Computed values

When BaCaS2 in P63/mmc, #194 is calculated with r²SCAN+rVV10, the electrons per atom (filled shells, Ba 5p) is 6.0, the band centre from the valence band top (filled shells, Ba 5p) is -12.01 eV, the electrons per atom (filled shells, S 3p) is 5.4 and the band centre from the valence band top (filled shells, S 3p) is -1.33 eV. When BaAuIn2Sn in I4mm, #107 is calculated with r2SCAN, the electrons per atom (filled shells, Ba 5p) is 6.0, the band centre from the Fermi level (filled shells, Ba 5p) is -14.00 eV, the electrons per atom (filled shells, Au 5d) is 9.6, the band centre from the Fermi level (filled shells, Au 5d) is -4.88 eV, the electrons per atom (filled shells, In 5s) is 1.3 and the band centre from the Fermi level (filled shells, In 5s) is -5.30 eV. We ran r2SCAN on TiTa3Se6 in P6322 and found that its electrons per atom (filled shells, Ti 3d) is 2.8, its band centre from the Fermi level (filled shells, Ti 3d) is -2.49 eV, its electrons per atom (filled shells, Ta 5d) is 4.1, its band centre from the Fermi level (filled shells, Ta 5d) is -3.21 eV, its electrons per atom (filled shells, Se 4p) is 4.4 and its band centre from the Fermi level (filled shells, Se 4p) is -4.32 eV. When Pd14AgGe in Amm2, #38 is calculated with r2SCAN, the electrons per atom (filled shells, Ge 4p) is 2.6 and the band centre from the Fermi level (filled shells, Ge 4p) is -4.32 eV. When MnNiRhIn in F-43m, #216 is calculated with r2SCAN, the electrons per atom (filled shells, In 5s) is 1.2, the band centre from the Fermi level (filled shells, In 5s) is -6.81 eV, the electrons per atom (filled shells, In 5p) is 2.5 and the band centre from the Fermi level (filled shells, In 5p) is -3.71 eV. When BaSr2AsN in P4/mmm, #123 is calculated with r²SCAN+rVV10, the electrons per atom (filled shells, Ba 5p) is 5.9, the band centre from the Fermi level (filled shells, Ba 5p) is -13.46 eV, the electrons per atom (filled shells, As 4s) is 1.8, the band centre from the Fermi level (filled shells, As 4s) is -9.98 eV, the electrons per atom (filled shells, As 4p) is 4.8 and the band centre from the Fermi level (filled shells, As 4p) is -1.97 eV. We ran r²SCAN+U on Cs2Mn(SO4)F3 in P21/c, #14 and found that its electrons per atom (filled shells, Cs 5p) is 6.0, its band centre from the valence band top (filled shells, Cs 5p) is -6.31 eV, its electrons per atom (filled shells, Mn 3d) is 4.8, its band centre from the valence band top (filled shells, Mn 3d) is -3.57 eV, its electrons per atom (filled shells, S 3p) is 1.2 and its band centre from the valence band top (filled shells, S 3p) is -6.40 eV. When VNiAl in Cmcm is calculated with r2SCAN, the electrons per atom (filled shells, V 3d) is 4.0, the band centre from the Fermi level (filled shells, V 3d) is -1.70 eV, the electrons per atom (filled shells, Ni 3d) is 8.9, the band centre from the Fermi level (filled shells, Ni 3d) is -2.38 eV, the electrons per atom (filled shells, Al 3p) is 2.5 and the band centre from the Fermi level (filled shells, Al 3p) is -3.86 eV. When Ca3Ir7B2 in R-3m is calculated with r2SCAN, the electrons per atom (filled shells, Ir 5d) is 8.1, the band centre from the Fermi level (filled shells, Ir 5d) is -2.92 eV, the electrons per atom (filled shells, B 2p) is 2.5 and the band centre from the Fermi level (filled shells, B 2p) is -4.97 eV. We ran r2SCAN on CmIr3P in I4mm, #107 and found that its electrons per atom (filled shells, Cm 6d) is 2.3, its band centre from the Fermi level (filled shells, Cm 6d) is -3.19 eV, its electrons per atom (filled shells, Cm 5f) is 7.2, its band centre from the Fermi level (filled shells, Cm 5f) is -2.75 eV, its electrons per atom (filled shells, Ir 5d) is 7.9 and its band centre from the Fermi level (filled shells, Ir 5d) is -2.98 eV. When La3BiN in P-1 is calculated with r²SCAN+rVV10, the electrons per atom (filled shells, La 5d) is 1.9, the band centre from the Fermi level (filled shells, La 5d) is -2.04 eV, the electrons per atom (filled shells, La 4f) is 0.2, the band centre from the Fermi level (filled shells, La 4f) is -1.93 eV, the electrons per atom (filled shells, Bi 6s) is 1.6 and the band centre from the Fermi level (filled shells, Bi 6s) is -10.85 eV. When CsHgInI4 in P21/m is calculated with r²SCAN+rVV10, the electrons per atom (filled shells, Cs 5p) is 6.0, the band centre from the valence band top (filled shells, Cs 5p) is -7.66 eV, the electrons per atom (filled shells, Hg 5d) is 10, the band centre from the valence band top (filled shells, Hg 5d) is -4.38 eV, the electrons per atom (filled shells, In 5s) is 1.1 and the band centre from the valence band top (filled shells, In 5s) is -5.99 eV. We ran r²SCAN+rVV10 on Tl5GaS4 in Pmmn, #59 and found that its electrons per atom (filled shells, S 3p) is 4.6 and its band centre from the valence band top (filled shells, S 3p) is -2.15 eV. We ran r2SCAN on Ti4SnPN2 in P-6m2 and found that its electrons per atom (filled shells, Ti 3d) is 2.8, its band centre from the Fermi level (filled shells, Ti 3d) is -2.89 eV, its electrons per atom (filled shells, Sn 5s) is 1.4, its band centre from the Fermi level (filled shells, Sn 5s) is -8.08 eV, its electrons per atom (filled shells, Sn 5p) is 2.9 and its band centre from the Fermi level (filled shells, Sn 5p) is -3.93 eV. We ran r2SCAN on KScSnF6 in P3, #143 and found that its electrons per atom (filled shells, Sn 5p) is 0.8, its band centre from the valence band top (filled shells, Sn 5p) is -3.56 eV, its electrons per atom (filled shells, F 2p) is 5.6 and its band centre from the valence band top (filled shells, F 2p) is -3.34 eV. When AgInGaSn in Pmm2, #25 is calculated with r2SCAN, the electrons per atom (filled shells, Ga 4s) is 1.3, the band centre from the Fermi level (filled shells, Ga 4s) is -5.93 eV, the electrons per atom (filled shells, Ga 4p) is 2.1, the band centre from the Fermi level (filled shells, Ga 4p) is -3.66 eV, the electrons per atom (filled shells, Sn 5s) is 1.5 and the band centre from the Fermi level (filled shells, Sn 5s) is -6.88 eV. When Ca5Pt4Ag in P4/mmm, #123 is calculated with r2SCAN, the electrons per atom (filled shells, Pt 5d) is 9.5, the band centre from the Fermi level (filled shells, Pt 5d) is -2.65 eV, the electrons per atom (filled shells, Ag 4d) is 9.9 and the band centre from the Fermi level (filled shells, Ag 4d) is -5.06 eV. When HfTiMn in Amm2, #38 is calculated with r2SCAN, the electrons per atom (filled shells, Hf 5d) is 3.1, the band centre from the Fermi level (filled shells, Hf 5d) is -1.44 eV, the electrons per atom (filled shells, Ti 3d) is 3.0, the band centre from the Fermi level (filled shells, Ti 3d) is -1.17 eV, the electrons per atom (filled shells, Mn 3d) is 5.7 and the band centre from the Fermi level (filled shells, Mn 3d) is -2.53 eV. When Yb8Cl17 in C2/c, #15 is calculated with r2SCAN, the electrons per atom (filled shells, Yb 5d) is 0.9, the band centre from the Fermi level (filled shells, Yb 5d) is -5.95 eV, the electrons per atom (filled shells, Yb 4f) is 13.8, the band centre from the Fermi level (filled shells, Yb 4f) is -0.28 eV, the electrons per atom (filled shells, Cl 3p) is 5.4 and the band centre from the Fermi level (filled shells, Cl 3p) is -5.53 eV. We ran r2SCAN on ZrFe4Pt in F-43m, #216 and found that its electrons per atom (filled shells, Zr 4d) is 3.2, its band centre from the Fermi level (filled shells, Zr 4d) is -2.66 eV, its electrons per atom (filled shells, Fe 3d) is 6.7, its band centre from the Fermi level (filled shells, Fe 3d) is -2.60 eV, its electrons per atom (filled shells, Pt 5d) is 9.0 and its band centre from the Fermi level (filled shells, Pt 5d) is -3.69 eV. We ran r2SCAN on Sr2ZnUS5 in Cmc21, #36 and found that its electrons per atom (filled shells, Zn 3d) is 10, its band centre from the valence band top (filled shells, Zn 3d) is -7.40 eV, its electrons per atom (filled shells, U 6d) is 2.4, its electrons per atom (filled shells, U 5f) is 2.9, its band centre from the valence band top (filled shells, U 5f) is -1.20 eV and its electrons per atom (filled shells, S 3p) is 5.0. When Ba3Ag4In2 in C2/m is calculated with r2SCAN, the electrons per atom (filled shells, In 5p) is 2.8 and the band centre from the Fermi level (filled shells, In 5p) is -1.68 eV. We ran r2SCAN on Hf2InN in P63/mmc, #194 and found that its electrons per atom (filled shells, Hf 5d) is 2.8, its band centre from the Fermi level (filled shells, Hf 5d) is -3.07 eV, its electrons per atom (filled shells, In 5s) is 1.1, its band centre from the Fermi level (filled shells, In 5s) is -6.03 eV, its electrons per atom (filled shells, In 5p) is 2.2 and its band centre from the Fermi level (filled shells, In 5p) is -3.23 eV. We ran r²SCAN+rVV10 on MnNb4Te8 in P63/mmc, #194 and found that its electrons per atom (filled shells, Mn 3d) is 5.5, its band centre from the Fermi level (filled shells, Mn 3d) is -3.52 eV, its electrons per atom (filled shells, Nb 4d) is 4.4, its band centre from the Fermi level (filled shells, Nb 4d) is -2.25 eV, its electrons per atom (filled shells, Te 5s) is 1.8 and its band centre from the Fermi level (filled shells, Te 5s) is -11.47 eV.